Computed values

interstitial H near the interface of amorphous Al2O3 on amorphous InGa3Zn2O8, 1.4 Å into the amorphous InGa3Zn2O8 from interface 2, bonded to 1 O at charge +1, bonded to 2 Ga at charge -1 / HISS (remark: one site in one model; the same calculation in HSE06 missed its lab check) / effective correlation energy U_eff at charge state 0: -3.25 eV
amorphous HfO2 film surface with an areal OH density of 6.7/nm², HfCl4 adsorbed on a full inhibitor layer of benzenethiol (bound by PhSH + OH* → C6H5S* + H2O; 4.2 per nm²), less one molecule per cell,, surface cell area 1.19 nm² / transition-state theory on ωB97M-V//r2SCAN+rVV10 (remark: not checked against measurements; one patch of a glass that a learned potential made; with estimated vibrations) / Arrhenius activation energy of molecular desorption at 250 °C: 1.51 eV / base-10 logarithm of the rate constant for desorption of the intact molecule in s⁻¹ at 150 °C: 0.6 / base-10 logarithm of the rate constant for desorption of the intact molecule in s⁻¹ at 250 °C: 4.1 / base-10 logarithm of the rate constant for desorption of the intact molecule in s⁻¹ at 350 °C: 6.4
two H sitting in one O vacancy of amorphous In-Zn oxide having In:Zn = 1:1, averaged over sites, Fermi level at EC, chemical potentials from ½O2 and ½H2 / HISS (remark: a learned potential made the glass; not checked against measurements) / formation energy at charge +2: 2.70 eV / formation energy at charge 0: 4.17 eV
Ti replacing one Si atom at a depth of 3.1 Å in Ni-terminated δ-Ni2Si(100), shortest axis b, longest axis c / r2SCAN+rVV10 on rescaled rev-vdW-DF2 geometries (remark: the same calculation in rev-vdW-DF2 missed its lab check on pure metals; the clean slab may be magnetic) / substitution energy of Ti for Si relative to bulk Ti and bulk Si: 0.72 eV
the reaction CH3N(CH)CH* → CH3NCH* + CH* on Mo(110) / optB88-vdW//rev-vdW-DF2 (remark: not checked against measurements) / reaction energy E_rxn, non-interacting separate adsorbates: -1.60 eV
B6P (R-3m, No. 166) / r2SCAN+rVV10//rev-vdW-DF2 (remark: not checked against measurements) / formation enthalpy (from α-boron and black phosphorus): -0.3 eV per atom
a-In-Ga-O (cation ratio In:Ga = 1:1), O atom (neighbours Ga at 1.97 Å (which has 3 O), Ga at 1.98 Å (6 O), In at 2.08 Å (5 O), Ga at 2.28 Å (5 O); 2.54 Å from the defect) at an O vacancy holding two H (charge 0; as two H on metals; the missing O was bonded to 1 In and 2 Ga; nearest metals Ga at 1.9 Å, Ga at 2.0 Å, In at 2.2 Å, In at 3.5 Å and Ga at 3.7 Å) / LAK ΔSCF on r2SCAN geometries (remark: not checked against measurements; a learned potential made the glass) / core-electron binding energy shift ΔCEBE of O 1s from the O mean in the defect-free film: 0.40 eV
gaseous Mo(O2CH)2, name: bis(formato)molybdenum / B2GP-PLYP-D3(BJ)//ωB97X-D3(BJ) (remark: not checked against measurements; spin-contaminated) / EA_v: 0.18 eV
a-InGaZnO (In:Ga:Zn = 10:1:1), In atom (bonded to 6 O; 3.66 Å from the defect) (the higher in coupling of 2 such) at an O vacancy holding two H (charge 0; as two H on metals; the missing O was bonded to 4 In; nearest metals In at 2.1 Å, In at 2.2 Å, In at 2.3 Å, In at 2.3 Å and In at 3.4 Å) / r²SCAN (remark: such values missed their lab check, which had only other elements; a learned potential made the glass) / ¹¹⁵In quadrupole coupling C_Q (eQV_zz/h): 198 MHz / asymmetry parameter of the nuclear quadrupole interaction: 0.72
SiO2 on the polar faces of 4H-SiC (model 3), C dangling bond (backed by three Si, a C adatom on the hollow site) (charge +1; 0.3 Å into the amorphous SiO2 from the interface at the Si face (0001) of 4H-SiC; nearest its centre are C at 0.0 Å, Si at 2.0 Å and Si at 2.0 Å) in a stack / PBEsol on HSE06 geometries (remark: atoms' shifts narrowly missed their lab check; one small model of the interface) / defect-induced initial-state ΔEB(C 1s) for one atom at a distance of 0.0 Å from the defect center: 2.71 eV / mean initial-state Si 2p core-level shift (CLS) in binding energy due to the defect for 3 atoms at 2.0 Å from its centre: 0.76 eV / mean initial-state C 1s core-level shift (CLS) in binding energy due to the defect for 2 atoms at 2.5 Å from its centre: 1.00 eV / defect-induced initial-state ΔEB(C 1s) for one atom at a distance of 2.6 Å from the defect center: 0.93 eV / defect-induced initial-state ΔEB(O 1s) for one atom at a distance of 3.2 Å from the defect center: 0.38 eV / mean initial-state O 1s core-level shift (CLS) in binding energy due to the defect for 2 atoms at 3.3 Å from its centre: 0.41 eV
Cu (Fm-3m), free-standing 3.1 nm thick (111) film, 15 atomic layers, with 9 F atoms/nm² adsorbed in an ordered layer on the top face, 300 K, current along [1-21] / RPBE on rescaled r2SCAN geometries (remark: not checked against measurements) / ballistic electrical conductance per unit width with a rigid -0.2 eV shift of the Fermi level: 38.3 G₀/nm / ballistic electrical conductance per unit width with a rigid -0.1 eV shift of the Fermi level: 39.0 G₀/nm / ballistic electrical conductance per unit width with a rigid +0.1 eV shift of the Fermi level: 38.0 G₀/nm / ballistic electrical conductance per unit width with a rigid +0.2 eV shift of the Fermi level: 38.7 G₀/nm
zinc-blende GaP (F-43m, No. 216), silicon substitutional on phosphorus (Si_P), charge -1, defect conc. 1E20 cm-3, w/o free-carrier scattering / HSE06 (partly with r2SCAN force constants) + T-matrix and Boltzmann transport (remark: the same calculation in r2SCAN missed its lab check on dopants that give free carriers; the defect's scattering is probably a little low) / suppression of the phonon thermal conductivity at 300 K: 15 % / defect contribution to the thermal resistivity at 300 K: 1.5 m K/kW
transition state of the gas-phase reaction MoH2Cp2 + HOSiH2OSiH2OH → MoH(OSiH2OSiH2OH)Cp2 + H2, singlet path; path: proton relay through the neighboring OH; second reactant: a molecular model of a pair of neighbouring silanols; surface modeled: silica / ωB97X-D3(BJ) / length of the Mo-H bond being cleaved: 2.32 Å / Mayer bond order of the breaking Mo–H bond: 0.20 / H-O distance (shorter breaking bond): 0.99 Å / H-O Mayer bond order (shorter breaking bond): 0.86 / H-O distance (longer breaking bond): 1.76 Å / H-O Mayer bond order (longer breaking bond): 0.04
diffusion of the Al vacancy along the coincidence interface of Al3Sc(111) with Ti(0001), heterointerface cell of 1:4 surface cells at 0°, Ti lattice strained to fit by -1.6% and -1.6% / GGA-PBEsol (remark: the same calculation in r2SCAN missed its lab check; an idealized interface) / Em along [10-1]: 1.07 eV / Em along [-12-1]: 1.07 eV / lowest-direction migration energy relative to bulk: 0.08 eV / migration barrier in the easiest direction minus the bulk's, plus the segregation energy: 0.35 eV
isolated system of one neutral copper atom and one neutral krypton atom, lowest-energy state found, ratio of the interatomic potential to the unscreened nuclear repulsion / scalar-relativistic r2SCAN (remark: not checked against measurements) / ratio of the interatomic potential to the unscreened nuclear Coulomb repulsion at 0.25 Å: 0.176 / ratio of the interatomic potential to the unscreened nuclear Coulomb repulsion at 0.3 Å: 0.139 / ratio of the interatomic potential to the unscreened nuclear Coulomb repulsion at 0.35 Å: 0.107 / ratio of the interatomic potential to the unscreened nuclear Coulomb repulsion at 0.4 Å: 0.0848 / ratio of the interatomic potential to the unscreened nuclear Coulomb repulsion at 0.45 Å: 0.0686 / ratio of the interatomic potential to the unscreened nuclear Coulomb repulsion at 0.5 Å: 0.0556
amorphous SiBCN containing 8 atomic percent hydrogen (modeled as Si28B24N54C8H10), one Ar atom, site of lowest insertion energy in one supercell, nearest atom of the unperturbed glass 3.04 Å from its center, tightest contact Ar–H 3.03 Å / PBE0-D3(BJ) on r2SCAN+rVV10 geometries (remark: not checked against measurements; the glass is a bond-switching model) / energy of solution from the gas phase (negative if energetically favourable): -0.27 eV
dissociative ionization of gas-phase MoBr4 by electron impact to give MoBr3⁺ + Br + 2e⁻ / B2GP-PLYP-D3(BJ)//ωB97X-D3(BJ) (remark: not checked against measurements) / 0 K thermochemical limit for the reaction: 11.51 eV
Zn-V co-doped wurtzite AlN with 33.3% Zn and 16.7% V on the cation sites, cell and ions relaxed to zero stress, single Al24Zn16V8N48 SQS cell / HSE06 on r2SCAN+rVV10 geometries (remark: this method missed its lab check) / computed band gap (counting any defect levels): 1.0 eV
hydroxylated α-Al2O3(0001), with 15.3 bridging OH per nm², S atom (in C2H5S; bonded to C, and to Al of the surface; accepting 2 H bonds from O) of the adsorbed product of the step OH* + EtSH → SEt* + H2O, coverage 0.73 per nm² / PBEsol ΔSCF on r2SCAN+rVV10 geometries (remark: its lab check passed, but had no case like this; the product may have lower forms) / BE(S 2p3/2) relative to E_vac of the surface prior to adsorption (single-line experimental calibration): 165.49 eV
the gas-phase dissociative electron attachment e⁻ + TaCl4I → TaCl3I + Cl⁻ / B2GP-PLYP-D3(BJ)//ωB97X-D3(BJ) (remark: not checked against measurements) / 0 K thermochemical limit for the reaction: 0.19 eV
gas-phase reaction Ge(iPr)4 → GeH(iPr)3 + propene / PBE0-D3(BJ) (remark: not checked against measurements) / enthalpy of reaction at 298 K: 104.4 kJ mol⁻¹ / reaction entropy at 298 K and 1 bar: 199 J/(mol K)
monoclinic ZrO2, space group P21/c, with La on 3.12% and Ta on 3.12% of cation sites, cell and ions relaxed to zero stress, single Zr30LaTaO64 SQS cell / DFT-LDA (remark: not checked against measurements) / direction-averaged optical permittivity: 5.33
3C-SiC (F-43m, No. 216), titanium substitutional on carbon (Ti_C), charge state +2, off-site Ti (interstitial–vacancy-like), free-carrier scattering neglected, defect concentration 1×10²⁰ cm⁻³ / PBEsol (partly with r2SCAN force constants) + T-matrix and Boltzmann transport (remark: the same calculation in r2SCAN missed its lab check on dopants that give free carriers; the defect's scattering is probably a little low; may not be converged in the phonon mesh; from a small supercell, whose images affect the defect strongly) / lattice thermal conductivity (T = 300 K, boundary mean free path Λb = 20 nm): 23.8 W/mK / lattice thermal conductivity (T = 300 K, boundary mean free path Λb = 100 nm): 44.1 W/mK / lattice thermal conductivity (T = 300 K, boundary mean free path Λb = 1000 nm): 72.2 W/mK
IrBi2 (P21/c), r2SCAN structure, axes b < a < c / r2SCAN + Boltzmann transport with a constant mean free path (remark: not checked against measurements; without dispersion, so weakly bound layers or chains may lie too far apart) / transverse orbital magnetoresistance Δρ/ρ at Bλ = 100 T nm (averaged over three axes): 4.1 % / transverse orbital magnetoresistance Δρ/ρ at Bλ = 1000 T nm (averaged over three axes): 190 % / orbital LMR at B × MFP = 100 T nm (mean of three axes): 1.2 % / orbital LMR at B × MFP = 1000 T nm (mean of three axes): 21 %
complexation of aqueous Ti(OH)4(H2O)2 by C6H9N3O2 to form Ti(C6H8N3O2)(OH)3 plus 3 H2O, ligand, in any protonation state: L-histidinate / PBE0-D3(BJ)/SMD//B3LYP-D4 with no outer waters (remark: not checked against measurements, and ωB97M-V/SMD's mean absolute error on binding constants is 8.1 log units) / log10(Keq) at T = 25 °C: 13.6
wurtzite GaN (P63mc), Pt on Ga's site, net spin 2 μB at charge +1 and 3 μB at charge 0 / DD-r2SCAN (remark: from an extrapolated curve; such barriers missed their lab check, and real ones can be far lower) / classical hole-capture energy barrier from the crossing of the configuration-coordinate curves, initial charge 0: 0.21 eV
amorphous InGaZnO4, O atom (neighbours Zn at 1.95 Å (which has 4 O), In at 2.18 Å (5 O), In at 2.21 Å (4 O), In at 2.26 Å (5 O); 3.16 Å from the defect) at an O vacancy (charge +1; the missing O was bonded to 2 In and 1 Zn; nearest metals In at 1.9 Å, In at 2.2 Å, Zn at 2.5 Å, Ga at 3.4 Å and Ga at 3.6 Å) / r²SCAN (remark: a learned potential made the glass; this form is never the stable one in HSE06) / s-like net spin within the atom's PAW radius: 0.004 electrons / p component of the local spin magnetization in the PAW sphere: 0.036 electrons
aqueous SiH(NH2)2-NHSiH3 + H3O⁺ reaction (acid hydrolysis of the Si–N bond, cluster model of hydrogen-rich nitride or polysilazane), 3 added explicit waters, c(etchant) = 1 mol/L, along the associative path / DLPNO-CCSD(T)/CBS//B3LYP-D4 plus ωB97M-V/SMD solvation (remark: this method missed its lab check; the change with temperature is unreliable; probably overstates the barrier, as another protonated group would leave first; another path, with a much lower barrier, may be taken instead; ωB97M-V's Si-N barriers are far below those from measured etch rates) / common logarithm of the transition-state theory (TST) rate per bond per second in 1 molar etchant at 80 °C: 2.5 / common logarithm of the transition-state theory (TST) rate per bond per second in 1 molar etchant at 160 °C: 4.1
the gas-phase addition MoO2I2 + CH3OH → MoO(CH3O)(OH)I2 / transition-state theory with Eckart tunneling on ωB97M-V//ωB97X-D3(BJ) (remark: not checked against measurements; may be far slower at low pressure) / decadic logarithm of the fraction of reactive collisions in the infinite-pressure limit at 100 °C: -14.9 / decadic logarithm of the fraction of reactive collisions in the infinite-pressure limit at 200 °C: -13.0 / decadic logarithm of the fraction of reactive collisions in the infinite-pressure limit at 300 °C: -11.7 / decadic logarithm of the fraction of reactive collisions in the infinite-pressure limit at 400 °C: -10.8
a-InGaZnO (In:Ga:Zn = 1:1:4), O atom (bonded to 2 In, 1 Ga and 1 Zn; 3.92 Å from the defect) at an O vacancy holding one H (charge -1; as H on metal; the missing O was bonded to 1 Ga and 2 Zn; nearest metals Ga at 1.9 Å, Zn at 2.0 Å, Zn at 2.5 Å, Zn at 3.5 Å and Zn at 3.6 Å) / LAK on r2SCAN geometries (remark: such values missed their lab check; a learned potential made the glass; metals trap two of the electrons, and in HSE06 such forms are almost never as stable as charge +1; includes a lasting rearrangement of the glass) / ¹⁷O C_Q: 3.04 MHz
CNC(CH2)NC(a) → CH2CNC(a) + CN(a) on Ru(0001) precovered with 7.9 × 10¹⁴ CH/cm², supercell area of 1.02 nm² / r2SCAN+rVV10//rev-vdW-DF2 (remark: the same calculation in rev-vdW-DF2 missed its lab check on clean surfaces' barriers; the layer has a lower arrangement that the search missed; counts from the reactant's rearranged layer) / transition-state energy relative to that on the clean surface, both referenced to the gas phase: 0.78 eV
Pd5InP (P4/mmm, No. 123), relaxed using the r2SCAN functional / GGA-PBEsol / (ρ₀λ)_a, constant mean free path: 37.4 ×10⁻¹⁶ Ω m² / ρλ along the c axis at constant λ: 21.9 ×10⁻¹⁶ Ω m² / ρλ product (constant mean free path, from the direction-averaged conductivity): 30.2 ×10⁻¹⁶ Ω m²